Simulation summary

trigonal lithium metaniobate, Re_Li center by DFT (r2SCAN) (remark: the spin is unsure) → no. of unpaired electrons for defect charge +6 0.0, no. of unpaired electrons for defect charge +5 1, no. of unpaired electrons for defect charge +4 2, no. of unpaired electrons for defect charge +3 3, no. of unpaired electrons for defect charge +2 2, no. of unpaired electrons for defect charge 0 0.0
B4 zinc monoxide, Ru_Zn center, spin-polarized, total moment 4 μB at charge state +2 and 5 μB at charge state +1, not the lowest-energy structure but a metastable one at charge state +2 by hybrid DFT (HSE06) (remark: a lower electronic state was found; from an extrapolated curve; such values missed their lab check) → energy released on relaxing charge state +1 from the equilibrium geometry of charge state +2 to its own 2.06 eV
amorphous In-Ga-Zn oxide (In:Ga:Zn = 2:1:3), O atom (bonded to 3 In and 1 Zn at 1.87 to 2.23 Å), defect-free, quenched sample 5 by LAK on r2SCAN geometries (remark: such values missed their lab check; a learned potential made the glass) → oxygen-17 quadrupolar coupling C_Q 2.30 MHz
β-gallium sesquioxide, In_Ga-Mg_Ga pair, charge 0, spin 1/2, on the Ga site with 6 O at a mean 2.00 Å and the Ga site with 6 O at a mean 2.00 Å, about C1 symmetry, nucleus: O with 3 Ga at 1.84 to 1.96 Å, 3.05 Å from the atom with the most spin by DD-PBE0 on HSE06 geometries → isotropic ¹⁷O HFCC -3.68 MHz, anisotropic ¹⁷O hyperfine coupling constant b (A∥ = a + 2b) -3.53 MHz, quadrupolar coupling constant χ of oxygen-17 4.76 MHz, ∫(ρ↑ − ρ↓) dV over the atom's Voronoi cell 0.018 electrons
low-density amorphous SiO2, reaction Si-O + HCl → Si-Cl + H-O of one molecule with one Si-O bond, after reaction at a typical 1.63 Å bond between the Si under attack (4 O neighbors) and the leaving O (2 Si neighbors, bond angle 127°) by r2SCAN+rVV10 (remark: the glass is a bond-switching model) → interatomic distance from the attacked Si center to the leaving-group O 4.02 Å, Si–Cl_mol distance at the attacked Si 2.05 Å, d(Cl_molecule–H_transferred) 1.92 Å, distance between the leaving O and the transferred H 0.97 Å
zinc-blende aluminium antimonide, Mn_Al center, charge state -1, 5 unpaired electrons by DFT (r2SCAN) → Mn off-centering distance d_off 0.00 Å
amorphous In2O3, O atom (bonded to 3 In; to 4 In without the defect; 1.90 Å from the defect) at an O vacancy (charge 0; the missing O was bonded to 3 In; nearest metals In at 1.9 Å, In at 2.0 Å, In at 2.3 Å, In at 2.5 Å and In at 3.4 Å) by DFT (r2SCAN) (remark: not checked against measurements; a learned potential made the glass; it may ionize in a larger cell; includes a lasting rearrangement of the glass; with the core hole its sign may differ) → initial-state O 1s core-level binding energy shift relative to the O average in the defect-free film 0.06 eV, initial-state contribution to the O 1s binding energy shift, referenced to the same atom with no defect present 0.31 eV
dissociation step MoP(PF3)3(ad) → MoP(PF3)2(ad) + PF3(ad) on β-Mo2N(001) with mixed Mo/N termination by r2SCAN+rVV10//rev-vdW-DF2 (remark: the same calculation in rev-vdW-DF2 missed its lab check; the program warned about an electronic state; only an estimate, as no saddle converged; the top lies below the separated reactants or products) → activation energy from the adsorbed reactant 0.12 eV
Co (cobalt metal) (P63/mmc, no. 194), brittle cleavage along a (0001) sheet of Bi solutes occupying Co lattice sites, Bi areal density 4.78 nm⁻², i.e. 1 per 4 in-plane primitive cells, uncharged cell, interlayer spacing 1.98 Å at the cut by RPBE on rescaled PBEsol geometries (remark: not checked against measurements) → relaxed W_sep (total for the two surfaces) 1.142 J/m2
Al(N(CH3)2)F* → Al(N(CH3)2)* + F* on the Al/Ru-terminated RuAl(110) surface by r2SCAN+rVV10//rev-vdW-DF2 (remark: the same calculation in rev-vdW-DF2 missed its lab check; the slab's lower magnetic state isn't used; the top lies below the separated reactants or products) → activation energy from the adsorbed reactant 0.96 eV
ordered Mg0.75Cd0.25Te (P-43m, no. 215), Pt_Mg center, chemically ordered alloy by DD-RSH-CAM → full width at half maximum of the emission band at 300 K for hole capture at charge -1 0.31 eV
Co(CH3CH(CH3)NC(CH2)NCH(CH3)CH3) adspecies on the (110) surface of Co/Si-terminated CoSi2 by rev-vdW-DF2 → smallest bond length between Co of the adsorbate and Si of the surface 2.23 Å, nearest-neighbour distance from adsorbate Co to surface Co 2.54 Å, smallest bond length between N of the adsorbate and Si of the surface 1.78 Å, smallest bond length between N of the adsorbate and Co of the surface 2.16 Å, longest Co-C bond length in the adsorbate 2.09 Å, maximum C–C bond distance in the adsorbate 1.53 Å
Zn/Zr co-substituted wurtzite AlN with cation-site fractions of 16.7% Zn and 16.7% Zr, film orientation (0001), biaxial strain +3%, one Al32Zn8Zr8N48 SQS, switching path: uniform, via layered hexagonal by r2SCAN+rVV10 → volume per cation site (TS) 21.30 Å3, transition-state c/a ratio 1.348, theoretical energy band gap (at the transition state) 0.84 eV
AlI3* → AlI2* + I* on Al-terminated Al3Ta(110) with 17.2 Al/nm² preadsorbed, surface cell area 1.4 nm² by harmonic transition-state theory on optB88-vdW//rev-vdW-DF2 (remark: the same calculation in rev-vdW-DF2 missed its lab check on clean surfaces' barriers; may be too fast, as any rise to the separated fragments isn't counted) → log10(k_1/s⁻¹), forward step, T = 200 °C 11.6, log10(k_1/s⁻¹), forward step, T = 300 °C 11.7, log10(k_1/s⁻¹), forward step, T = 400 °C 11.8, log10 of the reactive sticking coefficient at 300 °C 0.0
HI* + O* → OH* + I* on NiAl (100), Al-terminated surface by RPBE//rev-vdW-DF2 (remark: probably too high; no saddle, as the path falls straight to the products; the top lies below the separated reactants or products) → energy of the highest point on the proposed path relative to the reactants adsorbed separately -0.08 eV
Al3Ti (titanium trialuminide) (I4/mmm, no. 139), randomly distributed N interstitials, tetragonal D022, 6.2 defects for every 100 host lattice sites, static atoms, orientationally averaged by LDA + Kubo-Greenwood on PBEsol geometries (remark: not checked against measurements) → residual (zero-temperature) resistivity 111 micro-ohm cm, ratio of residual resistivity ρ_0 to defect content 18 μΩ cm per % of sites
O vacancy near the interfaces of Hf0.5Zr0.5O2 over SiO2 on Si(001), 1.1 Å into the amorphous Hf0.5Zr0.5O2 from interface 2, the first interface of SiO2 with Hf0.5Zr0.5O2, at a site bonded to 1 Hf + 2 Zr, Fermi level at the VBM of Si, against O2 molecules by hybrid DFT (HSE06) (remark: one site in one model; not converged with the cell's size; a lower structure may be missing; not checked against measurements) → defect formation energy in charge state +2 4.68 eV
isolated Ni adatom on strained Rh(111) (in-plane ε_xx = ε_yy = −1.5%) by transition-state theory on RPBE with PBEsol's prefactor (remark: not checked against measurements; functionals disagree on its spin) → per-path rate constant for hopping in the lowest-barrier direction at 25 °C 9.3e+09 s⁻¹, per-path rate constant for hopping in the lowest-barrier direction at 100 °C 2.8e+10 s⁻¹, per-path rate constant for hopping in the lowest-barrier direction at 250 °C 1e+11 s⁻¹
crystalline Si3Ge (P-4m2) with 7.5×10²⁰ cm⁻³ of Ti impurities at 2.08% Si-site occupancy, ordered alloy, periodic array of neutral dopants, site beside 2 Si and 2 Ge, at the undoped r2SCAN lattice, no spin-orbit coupling by HSE06 on r2SCAN geometries (remark: not checked against measurements) → energy of the conduction valley at 0.33 of the way from Γ to Z relative to the band edge in the undoped host 0.179 eV, variation with doping of E_c − E_CBM for the valley at 0.33 of the way from Γ to Z -0.089 eV
monoclinic hafnium(IV) oxide (P21/c, no. 14), N_O-Ta_Hf pair, on O bonded to 4 Hf at 2.20 Å on average, magnetization 1 μB per cell at charge +1 and 0 μB per cell at charge 0, not the lowest-energy form at charge +1 by hybrid DFT (HSE06) (remark: one charge is never the lowest (negative U); the host also self-traps holes; from an extrapolated curve; such barriers missed their lab check, and real ones can be far lower) → classical hole trapping barrier from configuration-coordinate potential energy curves, defect charge 0 before capture 0.00 eV
amorphous indium gallium zinc oxide with an atomic ratio of In:Ga:Zn = 2:1:1, O atom (bonded to 2 In and 1 Ga; 3.74 Å from the defect) at an O vacancy with one H 2.3 Å away (charge -1; as H on metal; the missing O was bonded to 1 In and 2 Ga; the metals nearest to the vacant site are Ga at 1.7 Å, In at 1.7 Å, Ga at 2.2 Å, Zn at 3.2 Å and In at 3.2 Å) by LAK on r2SCAN geometries (remark: such values missed their lab check; a learned potential made the glass; it may ionize in a larger cell; metals trap two of the electrons, and in HSE06 such forms are almost never as stable as charge +1) → oxygen-17 quadrupolar coupling C_Q 4.79 MHz
near-interface Ga dangling bond with three N back-bonds at SiO2 on both polar faces of GaN, 0.7 Å into the GaN from interface 1, the Ga face, (0001), of GaN against SiO2, total charge 0, reaction: among the atoms of Ga• + H2S, a step that breaks Ga-O, Ga-O and S-H and forms Ga-H and Ga-S by r2SCAN+rVV10 (remark: one path at one site in one model; a more direct path may be much lower; the top is that of the reactants' approach, before the bond breaks; not checked against measurements) → forward activation energy 0.58 eV, E_TS − E_FS 1.70 eV
zinc-blende boron monoarsenide, Si_i center, neutral charge state, defect density 1×10²⁰ cm⁻³ by r2SCAN + T-matrix and Boltzmann transport (remark: this method missed its lab check; its structure depends on the supercell's size) → phonon thermal conductivity at 200 K 106 W m⁻¹ K⁻¹, phonon thermal conductivity at 400 K 78.9 W m⁻¹ K⁻¹, phonon thermal conductivity at 600 K 66.8 W m⁻¹ K⁻¹
Ir(CH2CHCH2)(CH2CHCH)(ads) → Ir(CH2CHCH2)(ads) + CH2CHCH(ads) on Ir(100) by r2SCAN+rVV10//rev-vdW-DF2 (remark: this method puts whole depositions too far uphill) → reaction energy E_rxn, non-interacting separate adsorbates -0.32 eV
4H-SiC(0001) with one Si–OH bond at every outermost Si atom, band of the Si-O stretch of OH bonded to Si (the higher in wavenumber of 2 such; one mode per cell) at the reacting site after the step O-H* + Hf(NMe2)4 → O-Hf(NMe2)3* + HNMe2, cell area 1.0 nm² by r2SCAN+rVV10 (remark: an idealized termination; the product may have lower forms) → wave number (harmonic) 913 cm⁻¹, harmonic frequency with H replaced by D 910 cm⁻¹
a bilayer of MoSSe (Se-Mo-S from the bottom) on MoSSe (S-Mo-Se from the bottom) midway between AbA BcB and AbA CaC stacking, under a vertical pressure of 2 GPa, sites lettered from the bottom, anions in capitals by rev-vdW-DF2 (remark: not checked against measurements; sensitive to the choice of valence shells) → enthalpy relative to AbA BcB stacking 27.54 meV per unit cell, interlayer separation measured between the facing planes of atoms 3.109 Å
zinc-blende SiGe (F-43m), Cr on Si's site, an ordered alloy, charge -1, spin 3/2, about C3v symmetry, nucleus: Ge with 3 Si at 2.36 to 2.37 Å and 1 Cr at 2.45 Å, 2.45 Å from the atom with the most spin by DD-PBE0 on HSE06 geometries (remark: may be spin-contaminated; the isotropic part lacks core polarization) → isotropic component of the germanium-73 hyperfine tensor 14.1 MHz, anisotropic ⁷³Ge hyperfine coupling constant b (A∥ = a + 2b) 0.06 MHz
Nb (columbium) (Im-3m, no. 229), Pd_Nb-Vac_Nb pair, in the lowest-energy configuration along its migration path by DFT-PBEsol (remark: this method missed its lab check) → lowest eigenvalue of the elastic dipole tensor (positive for lattice expansion) -13.6 eV, second-largest principal component of the elastic dipole tensor (positive if the defect expands the lattice) -13.6 eV, largest principal value of the elastic dipole tensor (positive for lattice expansion) -11.3 eV
P42/nmc tetragonal ZrO2:(La,Cl), La on 6.25% of cation sites, Cl on 3.12% of anion sites, cell and ions relaxed to zero stress, single Zr30La2O62Cl2 SQS cell by hybrid DFT (HSE06) (remark: not checked against measurements; the tetragonal cell is distorted, and is tetragonal only on average) → shortest pseudocubic lattice parameter 5.154 Å, length of the middle pseudocubic axis 5.201 Å, pseudocubic long-axis length 5.276 Å
a Si vacancy near the interface of nitrided SiO2 on Si0.75Ge0.25(110) strained to Si, 2.7 Å into the Si0.75Ge0.25 from interface 1, at a site bonded to 2 Ge + 2 Si by hybrid DFT (HSE06) (remark: one site in one model; this method missed its lab check) → isotropic Si-29 hyperfine coupling constant of the atom with the largest spin density, charge state -1 -410.3 MHz
MoO2Cl2 + BBr3 → MoO2BrCl + BBr2Cl (gas-phase ligand exchange) by transition-state theory with Eckart tunneling on CCSD(T)//ωB97X-D3(BJ) (remark: not checked against measurements; its basis overbinds saddles with such heavy atoms, so the barrier is probably too low) → log10 k_HPL at 100 °C (k in cm³/molecule/s) -19.1, log10 k_HPL at 200 °C (k in cm³/molecule/s) -18.3, log10 k_HPL at 300 °C (k in cm³/molecule/s) -17.8, log10 k_HPL at 400 °C (k in cm³/molecule/s) -17.4
Sb2Te3, recoiling Te atom, tetradymite structure, bonded to 3 Sb, 140-atom cell at 0 K, at r2SCAN+rVV10's lattice, kicked about 3° off the line of one of its bonds, away from that neighbour, 86° from pointing at a bonded neighbour, 122° from the c axis, on a line that passes 1.2 Å from the Te atom 3.7 Å ahead, one trajectory after a recoil of 11.9 eV by r2SCAN molecular dynamics → potential energy increase ΔU with respect to the ideal lattice after 7.85 fs 0.17 eV, potential energy increase ΔU with respect to the ideal lattice after 10.52 fs 0.29 eV, potential energy increase ΔU with respect to the ideal lattice after 15.9 fs 0.59 eV, potential energy increase ΔU with respect to the ideal lattice after 24.13 fs 1.18 eV, potential energy increase ΔU with respect to the ideal lattice after 35.54 fs 2.39 eV, potential energy increase ΔU with respect to the ideal lattice after 51.55 fs 5.42 eV